DFT results

## the reaction Co(acac)2* → Co(acac)* + acac* on Si-terminated CoSi2(111) precovered with 16.1 Si per nm², 1.49 nm² cell, acac: acetylacetonate
harmonic transition-state theory on rev-vdW-DF2 results
remark: this method missed its lab check on clean surfaces' barriers; the barrier may be too high, as the path starts above the reactants' lowest state; the program warned about an electronic state; may be too fast, as any rise to the separated fragments isn't counted
log10 of the forward rate constant in s⁻¹ at 200 °C: 3.5
log10 of the forward rate constant in s⁻¹ at 300 °C: 5.3
log10 of the forward rate constant in s⁻¹ at 400 °C: 6.5
log10 of the reactive uptake coefficient per gas-surface collision at T = 300 °C: 0.0

## reaction Co(iPr-amd)2* → Co(CH3CH(CH3)NC(CH3)NC(CH3)CH3)(iPr-amd)* + H* on Co/Si-terminated CoSi(100) precovered with 3.8 I per nm², 1.56 nm² cell, iPr-amd: N,N'-diisopropylacetamidinate
harmonic transition-state theory on r2SCAN+rVV10//rev-vdW-DF2 results
remark: the same calculation in rev-vdW-DF2 missed its lab check on clean surfaces' barriers; the energy of spin polarization is rev-vdW-DF2's; the program warned about an electronic state; the search may have missed a lower arrangement of the layer; the slab's lower magnetic state isn't used; may be too fast, as any rise to the separated fragments isn't counted; may be off by tenths of an eV, from the treatment of spin; may be bound too weakly, as this method favours another spin
log10 of the forward rate constant in s⁻¹ at 200 °C: 6.4
log10 of the forward rate constant in s⁻¹ at 300 °C: 7.4
log10 of the forward rate constant in s⁻¹ at 400 °C: 8.1

## the reaction MoI4* → MoI3* + I* on Mo(110) precovered with 14.3 Al per nm², 1.12 nm² cell
harmonic transition-state theory on r2SCAN+rVV10//rev-vdW-DF2 results
remark: the same calculation in rev-vdW-DF2 missed its lab check on clean surfaces' barriers; may be too fast, as any rise to the separated fragments isn't counted
log10 of the forward rate constant in s⁻¹ at 200 °C: 10.7
log10 of the forward rate constant in s⁻¹ at 300 °C: 11.0
log10 of the forward rate constant in s⁻¹ at 400 °C: 11.3
log10 of the reactive uptake coefficient per gas-surface collision at T = 300 °C: 0.0

## elementary step (CH₃)₃CNH₂* → CH₃C(CH₂)(CH₃)NH₂* + H* on F-covered Rh(111) with 9.9 preadsorbed F atoms per nm², 1.01 nm² cell
harmonic transition-state theory on RPBE//rev-vdW-DF2 results
remark: may be too fast, as any rise to the separated fragments isn't counted
log10 of the forward rate constant in s⁻¹ at 200 °C: 3.3
log10 of the forward rate constant in s⁻¹ at 300 °C: 4.9
log10 of the forward rate constant in s⁻¹ at 400 °C: 6.1

## reaction Ti(CH3NCH2)(N(CH3)2)3* → Ti(N(CH3)2)3* + CH3NCH2* on Si/Ti-terminated Ti5Si3(0001)
harmonic transition-state theory on rev-vdW-DF2 results
remark: this method missed its lab check on barriers; the program warned about an electronic state; no saddle, as the path falls straight to the products
log10 of the forward rate constant in s⁻¹ at 200 °C: 12.3
log10 of the forward rate constant in s⁻¹ at 300 °C: 12.4
log10 of the forward rate constant in s⁻¹ at 400 °C: 12.4
log10 of the reverse rate coefficient in s⁻¹ per surface site at 300 °C, for unit coverages of the reacting species: -0.5

## the reaction CHC(CF3)(O)O* → CF3C(O)O* + CH* on Ir(100)
harmonic transition-state theory on rev-vdW-DF2 results
remark: this method missed its lab check on barriers
log10 of the forward rate constant in s⁻¹ at 200 °C: 7.8
log10 of the forward rate constant in s⁻¹ at 300 °C: 8.9
log10 of the forward rate constant in s⁻¹ at 400 °C: 9.6
log10 of the reverse rate coefficient in s⁻¹ per surface site at 300 °C, for unit coverages of the reacting species: -2.9

## surface reaction RuCl₂(CO)₃(ads) + O(ads) → RuCl₂(CO)₂(ads) + CO₂(ads) on Ru(0001) bearing 10.1 preadsorbed O per nm², 1.59 nm² cell
harmonic transition-state theory on rev-vdW-DF2 results
remark: this method missed its lab check on clean surfaces' barriers; the barrier may be too high, as the path starts above the reactants' lowest state; the barrier may be too low, as DFT didn't follow the whole path; a lower path may have been missed; DFT didn't follow the whole path; may be too fast, as any rise to the separated fragments isn't counted
log10 k_fwd (s⁻¹ per site, unit coverages) at 200 °C: -8.4
log10 k_fwd (s⁻¹ per site, unit coverages) at 300 °C: -4.6
log10 k_fwd (s⁻¹ per site, unit coverages) at 400 °C: -1.9

## reaction Ni(Cp)* + H* → Ni* + CpH* on Ni/Si-terminated NiSi(010) (axes b < a < c)
harmonic transition-state theory on rev-vdW-DF2 results
remark: this method missed its lab check on barriers; the surface itself rearranges; the saddle is only one stage's, and another may be higher; DFT didn't follow the whole path
log10 k_fwd (s⁻¹ per site, unit coverages) at 200 °C: 3.7
log10 k_fwd (s⁻¹ per site, unit coverages) at 300 °C: 5.3
log10 k_fwd (s⁻¹ per site, unit coverages) at 400 °C: 6.4
log10 of the reverse rate coefficient in s⁻¹ per surface site at 300 °C, for unit coverages of the reacting species: 4.3

## the reaction Pt(Cp)* + H* → Pt* + CpH* on Pt(111)
harmonic transition-state theory on rev-vdW-DF2 results
remark: this method missed its lab check on barriers; the saddle is only one stage's, and another may be higher; DFT didn't follow the whole path
log10 k_fwd (s⁻¹ per site, unit coverages) at 200 °C: 0.6
log10 k_fwd (s⁻¹ per site, unit coverages) at 300 °C: 2.8
log10 k_fwd (s⁻¹ per site, unit coverages) at 400 °C: 4.3
log10 of the reverse rate coefficient in s⁻¹ per surface site at 300 °C, for unit coverages of the reacting species: 7.5

## Ni(CH₂CHCH₂)₂* → Ni(CH₂CHCH₂)(CH₂CCH₂)* + H* on the Si-terminated NiSi₂(111) surface with 5.2 CH₃/nm² preadsorbed, 1.15 nm² cell
harmonic transition-state theory on optB88-vdW//rev-vdW-DF2 results
remark: the same calculation in rev-vdW-DF2 missed its lab check on clean surfaces' barriers; the surface itself rearranges; may be too fast, as any rise to the separated fragments isn't counted
log10 of the forward rate constant in s⁻¹ at 200 °C: -3.4
log10 of the forward rate constant in s⁻¹ at 300 °C: -0.6
log10 of the forward rate constant in s⁻¹ at 400 °C: 1.5
log₁₀ of the reaction probability per gas-surface collision at 300 °C, without blocking by the layer: -5.1

## HI(ads) → H(ads) + I(ads) on NbSi₂(10-12) (Si termination) with 5.2 I nm⁻² preadsorbed, 1.53 nm² cell
harmonic transition-state theory on optB88-vdW//rev-vdW-DF2 results
remark: the same calculation in rev-vdW-DF2 missed its lab check on clean surfaces' barriers; the surface itself rearranges; the saddle is mainly another motion than the bond's breaking
log10 of the forward rate constant in s⁻¹ at 200 °C: 10.6
log10 of the forward rate constant in s⁻¹ at 300 °C: 10.9
log10 of the forward rate constant in s⁻¹ at 400 °C: 11.1
log10 of the reverse rate coefficient in s⁻¹ per surface site at 300 °C, for unit coverages of the reacting species: 1.3

## AlBr₂* → AlBr* + Br* on the Al-terminated D0₂₃ ZrAl₃(110) surface
harmonic transition-state theory on rev-vdW-DF2 results
remark: this method missed its lab check on barriers
log10 of the forward rate constant in s⁻¹ at 200 °C: 10.1
log10 of the forward rate constant in s⁻¹ at 300 °C: 10.5
log10 of the forward rate constant in s⁻¹ at 400 °C: 10.8
log10 of the reverse rate coefficient in s⁻¹ per surface site at 300 °C, for unit coverages of the reacting species: 11.2

## elementary step MoCl₄* → MoCl₃* + Cl* on the Si termination of Mo₃Si(110) at 14.8 nm⁻² H precoverage, 1.35 nm² cell
harmonic transition-state theory on RPBE//rev-vdW-DF2 results
remark: an adsorbed state may be short-lived; the saddle has no imaginary mode on a rigid slab; the layer rearranges into a higher form than its reference, and a lower one may exist; may be too fast, as any rise to the separated fragments isn't counted
log10 of the forward rate constant in s⁻¹ at 200 °C: 7.8
log10 of the forward rate constant in s⁻¹ at 300 °C: 8.7
log10 of the forward rate constant in s⁻¹ at 400 °C: 9.3

## Cl atom transfer from adsorbed Al(CH₂CHCH₂)Cl₂ to the Al-terminated Ni₂Al₃(10-11) surface, leaving Al(CH₂CHCH₂)Cl*
harmonic transition-state theory on r2SCAN+rVV10//rev-vdW-DF2 results
remark: the same calculation in rev-vdW-DF2 missed its lab check on barriers
log10 of the forward rate constant in s⁻¹ at 200 °C: 11.7
log10 of the forward rate constant in s⁻¹ at 300 °C: 11.9
log10 of the forward rate constant in s⁻¹ at 400 °C: 12.0
log10 of the reverse rate coefficient in s⁻¹ per surface site at 300 °C, for unit coverages of the reacting species: 7.6
log10 of the reactive uptake coefficient per gas-surface collision at T = 300 °C: 0.0

## reaction Al(CH3)(Cp)* → Al(Cp)* + CH3* on Al/Ru-terminated RuAl(110)
harmonic transition-state theory on rev-vdW-DF2 results
remark: this method missed its lab check on barriers; an adsorbate's ring lies on the surface, and has nearly left its metal
log10 of the forward rate constant in s⁻¹ at 200 °C: 6.5
log10 of the forward rate constant in s⁻¹ at 300 °C: 7.4
log10 of the forward rate constant in s⁻¹ at 400 °C: 8.1
log10 of the reverse rate coefficient in s⁻¹ per surface site at 300 °C, for unit coverages of the reacting species: 10.8

## reaction Al(dmap)Cl2* → Al(dmap)Cl* + Cl* on Al-terminated NiAl(100), dmap: 1-dimethylamino-2-propoxide
harmonic transition-state theory on optB88-vdW//rev-vdW-DF2 results
remark: the same calculation in rev-vdW-DF2 missed its lab check on barriers
log10 of the forward rate constant in s⁻¹ at 200 °C: 12.0
log10 of the forward rate constant in s⁻¹ at 300 °C: 12.1
log10 of the forward rate constant in s⁻¹ at 400 °C: 12.1
log10 of the reverse rate coefficient in s⁻¹ per surface site at 300 °C, for unit coverages of the reacting species: 10.2
log10 of the reactive uptake coefficient per gas-surface collision at T = 300 °C: 0.0

## Al(CH₃)₂Cl* → Al(CH₃)₂* + Cl* on the Al-terminated Al₃Ti(110) surface with 3.6 CH₃CH(CH₃)O/nm² preadsorbed, 1.4 nm² cell
harmonic transition-state theory on optB88-vdW//rev-vdW-DF2 results
remark: the same calculation in rev-vdW-DF2 missed its lab check on clean surfaces' barriers; the layer rearranges into a higher form than its reference, and a lower one may exist; an adsorbed state may be short-lived; the saddle has no imaginary mode on a rigid slab; may be too fast, as any rise to the separated fragments isn't counted
log10 of the forward rate constant in s⁻¹ at 200 °C: 6.4
log10 of the forward rate constant in s⁻¹ at 300 °C: 7.4
log10 of the forward rate constant in s⁻¹ at 400 °C: 8.1

## reaction Si(CH3)2(N(C(CH3)(NCH(CH3)2))(CH(CH3)2))* → Si(CH3)(N(C(CH3)(NCH(CH3)2))(CH(CH3)2))* + CH3* on Co(0001)
harmonic transition-state theory on optB88-vdW//rev-vdW-DF2 results
remark: the same calculation in rev-vdW-DF2 missed its lab check on barriers
log10 of the forward rate constant in s⁻¹ at 200 °C: 3.1
log10 of the forward rate constant in s⁻¹ at 300 °C: 4.7
log10 of the forward rate constant in s⁻¹ at 400 °C: 5.8
log10 of the reverse rate coefficient in s⁻¹ per surface site at 300 °C, for unit coverages of the reacting species: 2.7

## the reaction SiICH3* → SiCH3* + I* on Si-terminated ZrSi2(021) (axes c < a < b)
harmonic transition-state theory on optB88-vdW//rev-vdW-DF2 results
remark: the same calculation in rev-vdW-DF2 missed its lab check on barriers
log10 of the forward rate constant in s⁻¹ at 200 °C: 11.2
log10 of the forward rate constant in s⁻¹ at 300 °C: 11.5
log10 of the forward rate constant in s⁻¹ at 400 °C: 11.6
log10 of the reverse rate coefficient in s⁻¹ per surface site at 300 °C, for unit coverages of the reacting species: 4.0

## the reaction Al(C2H5)(hfac)* → Al(hfac)* + C2H5* on Al/Cu-terminated θ-CuAl2(101), hfac: hexafluoroacetylacetonate
harmonic transition-state theory on r2SCAN+rVV10//rev-vdW-DF2 results
remark: the same calculation in rev-vdW-DF2 missed its lab check on barriers
log10 of the forward rate constant in s⁻¹ at 200 °C: 5.5
log10 of the forward rate constant in s⁻¹ at 300 °C: 6.7
log10 of the forward rate constant in s⁻¹ at 400 °C: 7.6
log10 of the reverse rate coefficient in s⁻¹ per surface site at 300 °C, for unit coverages of the reacting species: 9.7

## reaction Mo(N(CH3)2)4* → Mo(CH3NCH2)(N(CH3)2)3* + H* on Si-terminated tetragonal MoSi2(112) precovered with 4.8 CH3 per nm², 1.65 nm² cell
harmonic transition-state theory on optB88-vdW//rev-vdW-DF2 results
remark: the same calculation in rev-vdW-DF2 missed its lab check on clean surfaces' barriers; the barrier may be too high, as the path starts above the reactants' lowest state; may be too fast, as any rise to the separated fragments isn't counted
log10 of the forward rate constant in s⁻¹ at 200 °C: -8.9
log10 of the forward rate constant in s⁻¹ at 300 °C: -5.4
log10 of the forward rate constant in s⁻¹ at 400 °C: -3.0
log₁₀ of the reaction probability per gas-surface collision at 300 °C, without blocking by the layer: -16.1

## adsorbed CHOH → adsorbed COH + adsorbed H on η2-CuAl(001) with Al/Cu termination, lattice axes labelled so that b < c < a
harmonic transition-state theory on rev-vdW-DF2 results
remark: this method missed its lab check on barriers
log10 of the forward rate constant in s⁻¹ at 200 °C: -1.7
log10 of the forward rate constant in s⁻¹ at 300 °C: 1.0
log10 of the forward rate constant in s⁻¹ at 400 °C: 2.9
log10 of the reverse rate coefficient in s⁻¹ per surface site at 300 °C, for unit coverages of the reacting species: 8.0

## the reaction SiH3N(CH3)2* → SiH2N(CH3)2* + H* on Si-terminated IrSi(011) (axes b < a < c) precovered with 19.1 Ir per nm², 1.57 nm² cell
harmonic transition-state theory on rev-vdW-DF2 results
remark: this method missed its lab check on clean surfaces' barriers; it may split as it lands; the saddle is mainly another motion than the bond's breaking; may be too fast, as any rise to the separated fragments isn't counted
log10 of the forward rate constant in s⁻¹ at 200 °C: 11.7
log10 of the forward rate constant in s⁻¹ at 300 °C: 11.8
log10 of the forward rate constant in s⁻¹ at 400 °C: 11.9

## reaction Ni(CH2CHCH2)(Cp)* → Ni(cyclo[CCHCHCHCH])(CH2CHCH2)* + H* on Ni-terminated δ-Ni2Si(100) (axes b < a < c) precovered with 7.6 H per nm², 1.05 nm² cell
harmonic transition-state theory on rev-vdW-DF2 results
remark: this method missed its lab check on clean surfaces' barriers; the layer rearranges into a higher form than its reference, and a lower one may exist; an adsorbate's ring lies on the surface, and has nearly left its metal; DFT didn't follow the whole path; may be too fast, as any rise to the separated fragments isn't counted
log10 of the forward rate constant in s⁻¹ at 200 °C: 0.9
log10 of the forward rate constant in s⁻¹ at 300 °C: 3.1
log10 of the forward rate constant in s⁻¹ at 400 °C: 4.7